At the r²SCAN level, cubic MgZnIn4O8 (F-43m) (remark: doubtful) shows a directionally averaged hole effective mass (harmonic mean) of 1.716 mₑ. According to PBEsol, CsCl-type nickel monoaluminide (+2.4% strain applied along the [001] axis) has a lowest zone-center optical phonon frequency (negative if imaginary) of 298.6 cm⁻¹. At the rigid-ion Morse (force field) level, rhombohedral ordered Mg0.75Zn0.25O (R-3m) shows a V/N of 9.4 Å^3/atom. At the GFN1-xTB (tight binding) level, monoclinic Ge2Si (C2/m) shows a G_H of 37.37 GPa, an E_Hill of 95.96 GPa, a ν_H of 0.284, a Vickers hardness (empirical model) of 5.643 GPa and a v_L (polycrystal) of 5.509 km s⁻¹.